With PET-OMat-S (machine-learned potential), we obtain for ZnBeCu4Ge2Se6Te2 (#6) a formation energy of -0.30 eV atom⁻¹.

Calculations on AlCu2Nb (#123) with DFT-HSE06 yield a formation energy of -0.12 eV atom⁻¹.

With PET-OMAD-S (machine-learned potential), we obtain for SnGe9Si2 (#115) a formation energy of 0.03 eV atom⁻¹.

Calculations on Mn2CrMgB4 (#47) with DFT-r2SCAN yield a formation energy of -0.24 eV atom⁻¹.

Calculations on NiPtSi2 (Pmn21) with DFT-PBEsol yield a formation energy of -0.65 eV atom⁻¹.

With DFT-HSE06, we obtain for KScIn2Br6 (R3) (R3 order with 80% unlike pairs) a formation energy of -1.49 eV atom⁻¹.

With PET-OMat-S (machine-learned potential), we obtain for Pb4GeSe3Te2 (R-3m) a formation energy of -0.41 eV atom⁻¹.

Calculations on C16H22Br6F2As2Sn (#2) with r2SCAN+D3(BJ) yield a formation energy of -0.31 eV atom⁻¹.